First-principles data

## cubic Mg3B7O13Br
DFT (r2SCAN) results
computed least direct gap: 6.98 eV

## SrLaAuTe2Se [Cmcm], electrons in the conduction band
r²SCAN with spin–orbit coupling results
remark: The undoped crystal's own electrons and holes change the coefficient by 10 μV/K or more up to 10¹⁸ per cm³ at 900 K, and the second set's often at heavier doping and lower temperature too. Those values hang on the gap, and on giving electrons and holes the same relaxation time. r2SCAN usually makes a gap too narrow. HSE06 gives these bands a gap of 1.34 eV
highest power factor over relaxation time (300 K): 6.1 ×10¹⁰ W/(m K² s)
highest power factor over relaxation time (600 K): 16 ×10¹⁰ W/(m K² s)
highest power factor over relaxation time (900 K): 27 ×10¹⁰ W/(m K² s)

## MgAlO(PO4) [P21/c], T/K = 600
DFT (r2SCAN) results
cubic forces at classical thermal displacements percent of harmonic: 18
four phonon percent of heat carrying phonons scattering: 15
tunnelling percent of conductivity: 16

## Ag2Ga2TeSe3 [C2]
DFT (r2SCAN) results
powder d: 57.8 pm/V
largest d with pump and harmonic polarised alike: 94.7 pm/V
Miller ratio: 0.148 pm/V

## Ba(BF4)F [Pmn21], positive charge carriers (holes)
HSE06 with spin–orbit coupling results
remark: The holes are so heavy that they may hop rather than move in bands, which the calculation assumes
Seebeck coefficient at 300 K (doping 1e+18 per cm³): 846 μV/K
Seebeck coefficient at 300 K (doping 1e+19 per cm³): 648 μV/K
Seebeck coefficient at 300 K (doping 1e+20 per cm³): 449 μV/K
Seebeck coefficient at 300 K (doping 1e+21 per cm³): 248 μV/K

## Mn2SiSe4 [Pnma], at 600 K
DFT (r2SCAN) results
frequency below which heat is carried (50%): 39 cm-1
frequency below which heat is carried (90%): 108 cm-1

## CaPd2P2 [I4/mmm]
DFT (r2SCAN) results
plasma energy: 5.1 eV
root mean square Fermi speed: 0.69 ×10⁶ m/s
coupling weighted logarithmic mean phonon energy: 15 meV
coupling weighted root mean square phonon energy: 20 meV
lambda times mean square phonon energy: 200 meV²
phonon energy below which half of lambda lies: 12 meV

## Zr2NiRuBi2 [I-42d], T/K = 300
DFT (r2SCAN) results
median free path (heat carriers): 73 nm
median speed (heat carriers): 2.3 km/s
median lifetime (heat carriers): 31 ps

## CrB-type SrGe [Cmcm]
r²SCAN with spin–orbit coupling results
remark: The undoped crystal's own electrons and holes change the coefficient by 10 μV/K or more up to 10²¹ per cm³ at 300 K, up to 10²¹ at 600 K and up to 10²¹ at 900 K, and the second set's often at heavier doping and lower temperature too. Those values, of which some even have their sign reversed, hang on the overlap, and on giving electrons and holes the same relaxation time. r2SCAN can close a real gap
undoped carriers of each sign (300 K): 9.5e+20 per cm³
undoped carriers of each sign (600 K): 9.9e+20 per cm³
undoped carriers of each sign (900 K): 1.1e+21 per cm³

## FeGeF6 [P-1], T/K = 300
r²SCAN+U results
frequency below which heat is carried in 100 nm grains (50%): 68 cm-1
frequency below which heat is carried in 100 nm grains (90%): 310 cm-1

## Na2Ti3Cl8 [C2/m]
r²SCAN+U results
rms displacement at 298 K (Na, a): 0.166 Å
rms displacement at 298 K (Na, b): 0.167 Å
rms displacement at 298 K (Na, c): 0.156 Å
rms displacement at 298 K (Ti, a): 0.122 Å
rms displacement at 298 K (Ti, b): 0.123 Å
rms displacement at 298 K (Ti, c): 0.126 Å

## tavorite-type Fe(SO4)(OH) [C2/c]
r²SCAN+U results
energy of formation: -1.5 eV/atom

## MgInAlO4 [P4122]
DFT (r2SCAN) results
remark: signs depend on the cell's orientation
electrons' part of the Pockels coefficient (r41): 0.00 pm/V

## SnSO4 [P-1]
r²SCAN+rVV10 results
mean phonon frequency (Sn): 104 cm-1
mean phonon frequency (S): 675 cm-1
mean phonon frequency (O): 484 cm-1

## Pd7Se4 [P21212], T/K = 300
DFT (r2SCAN) results
frequency below which heat is carried (50%): 37 cm-1
frequency below which heat is carried (90%): 110 cm-1

## C49 HfGe2
DFT (r2SCAN) results
compliances at 0 K (S11): 6.01 1/TPa
compliances at 0 K (S22): 7.42 1/TPa
compliances at 0 K (S33): 5.38 1/TPa
compliances at 0 K (S12): -1.92 1/TPa
compliances at 0 K (S13): -1.53 1/TPa
compliances at 0 K (S23): -1.70 1/TPa